{"formula": "alpha-Al2O3", "sg": "R-3c", "case": "Ta on Al's site, charge -3, spin 1/2, about C1 symmetry, nucleus: Al with 3 O at 1.83 to 1.93 Å, 2.54 Å from the atom with the most spin", "xc": "DFT-HSE06", "remark": "this charge is never the stable one; the isotropic part lacks core polarization", "²⁷Al principal hyperfine constant A_ii (smallest in magnitude) [MHz]": -8.61, "intermediate-magnitude principal value of the ²⁷Al hyperfine tensor [MHz]": -17.5, "principal ²⁷Al hyperfine coupling of largest magnitude [MHz]": -26.0}
{"formula": "wurtzite AlN", "case": "pair made of a substitutional Hf impurity at the Al site and a substitutional Hf impurity at the Al site, charge -1, spin 1/2, about Cs symmetry, nucleus: Al with 4 N at 1.80 to 1.90 Å, 3.2 Å from the atom with the most spin, mean of 2 alike", "xc": "DFT-HSE06", "remark": "the isotropic part lacks core polarization", "²⁷Al principal hyperfine constant A_ii (smallest in magnitude) [MHz]": 14.4, "intermediate-magnitude principal value of the ²⁷Al hyperfine tensor [MHz]": 14.7, "principal ²⁷Al hyperfine coupling of largest magnitude [MHz]": 18.0}